Calculated properties

HSE06-D3(BJ)//r2SCAN+rVV10 run on hydroxylated monoclinic ZrO2(-111), with 4.5 bridging OH per nm², carrying the product of O-H* + Ru(tmm)(CO)3 → O-Ru(CO)3(tmm·H)*, reaction Ru(CO)3(tmm·H)* + H2 → Ru(CO)2(tmm·H)(H2)* + CO, simulation cell cross-section 1.33 nm² (remark: not checked against measurements) finished: ΔE_r for forming the adsorbed products from the non-interacting reactants = 0.53 eV, overall reaction energy, separated reactants to separated products = 0.96 eV, gaseous product desorption energy = 0.44 eV
r2SCAN + T-matrix and Boltzmann transport run on 4H-SiC (P63mc), Se on C's site, 4H polytype, hexagonal (h) C site, charge +2, no free-carrier scattering, 1e20 defects/cm³, averaged over directions (remark: this method missed its lab check on dopants that give free carriers; the defect's scattering is probably a little low) finished: suppression of the phonon thermal conductivity at room temperature = 58 %, added lattice thermal resistivity Δ(1/κ_L) at room temperature = 3.3 m K/kW
LAK on r2SCAN geometries run on amorphous 4:2:3 indium-gallium-zinc oxide, In atom (bonded to 5 O and 1 H; to 5 O without the defect; 1.87 Å from the defect) at an O vacancy holding one H (charge -1; as H on metal; the missing O was bonded to 2 In and 1 Ga; nearest metals In at 1.9 Å, In at 2.1 Å, Ga at 2.9 Å, In at 3.1 Å and Ga at 3.2 Å) (remark: such values missed their lab check, which had only other elements; a learned potential made the glass; it may ionize in a larger cell; metals trap two of the electrons, and in HSE06 such forms are almost never as stable as charge +1; includes a lasting rearrangement of the glass) finished: C_Q(¹¹⁵In) = 68 MHz
PBE0-D3(BJ)//ωB97X-D3(BJ) run on the product complex of the gas-phase ligand exchange Pt(CH3)2(cod) + BH3 → PtH(CH3)(cod) + BH2CH3, singlet; cod: 1,5-cyclooctadiene (remark: not checked against measurements) finished: ΔH_298 with respect to the isolated reactants = -150.3 kJ/mol